DFT results

Al$_4$Ti [R$\bar{3}$m], on the lattice of CoAl4; LAK; electronic DOS in a window of about ±0.2 eV centered on the Fermi energy: 0.442 states/eV per atom
WPCl [P$\bar{6}$m2], at 0.5 GPa; LDA (VWN); electronic DOS in a window of about ±0.2 eV centered on the Fermi energy: 0.647 states/eV per atom
SeMoO$_6$ [P4/mmm], at 2.5 GPa; DFT (r2SCAN); electronic DOS in a window of about ±0.2 eV centered on the Fermi energy: 0.308 states/eV per atom
SnFe$_6$As [P$\bar{6}$m2]; revPBE; electronic DOS in a window of about ±0.2 eV centered on the Fermi energy: 0.594 states/eV per atom; spin polarization near the Fermi level: -11.14 %; largest on-site spin moment: 2.427 Bohr magnetons
Pd$_5$Ni$_4$Co [P$\bar{6}$m2], on the lattice of CoNi4Cu5; DFT (r2SCAN); electronic DOS in a window of about ±0.2 eV centered on the Fermi energy: 1.085 states/eV per atom; spin polarization near the Fermi level: -70.95 %; largest on-site spin moment: 1.968 Bohr magnetons
SnInNa$_2$ [P6$_3$/mmc]; DFT-PBEsol; electronic DOS in a window of about ±0.2 eV centered on the Fermi energy: 0.509 states/eV per atom
AlMoN$_2$ [P4/mmm], on the lattice of MoVN2; r2SCAN+rVV10 (remark: doubtful); electronic DOS in a window of about ±0.2 eV centered on the Fermi energy: 0.495 states/eV per atom
ScS [Fm-3m], on the lattice of LaS; DFT (r2SCAN); electronic DOS in a window of about ±0.2 eV centered on the Fermi energy: 0.943 states/eV per atom; mean carrier speed at the Fermi energy: 4.509 10⁵ m/s
Co$_3$Ti$_3$Ge$_2$Si [P$\bar{6}$], +3% shear strain between [11-20] and [1-100]; DFT-PBE; electronic DOS in a window of about ±0.2 eV centered on the Fermi energy: 0.766 states/eV per atom
Ni$_3$PdSi$_4$ [Pm]; DFT-PBE; electronic DOS in a window of about ±0.2 eV centered on the Fermi energy: 0.279 states/eV per atom
NbRu [Cmmm]; DFT (r2SCAN); electronic DOS in a window of about ±0.2 eV centered on the Fermi energy: 1.134 states/eV per atom; mean carrier speed at the Fermi energy: 4.722 10⁵ m/s
Bi2IrCoO6 [P4mm]; DFT-PBE; electronic DOS in a window of about ±0.2 eV centered on the Fermi energy: 0.695 states/eV per atom; spin polarization near the Fermi level: -66.84 %; largest on-site spin moment: 2.178 Bohr magnetons